Computed values

| formula | symmetry | case | method | remark | isotropic hyperfine interaction a_iso with platinum-195 [MHz] |
|---|---|---|---|---|---|
| zinc-blende gallium(III) arsenide | F-43m, cubic | platinum-on-gallium substitution, charge 0, spin 3/2, about Td symmetry, nucleus: Pt with 4 As at 2.44 Å, part of the defect and with the most spin | r2SCAN on HSE06 geometries | transition-metal guests' couplings missed their lab check; the ground state is unsure; much of the isotropic part may be the PAW potential's error; the orbital term is left out, and may be large; in a test radical the isotropic part was over 25% off the all-electron value | -339 |